Calculations on Au_Hf in monoclinic HfO2 (space group #14) (net spin 0 μB at charge +1 and 1 μB at charge 0, in a metastable form at charge 0) with DD-r2SCAN (remark: one charge is never the lowest (negative U)) yield a trap level Et − Ev (+1/0) of 2.01 eV and a trap depth Ec − Et (+1/0) of 4.57 eV.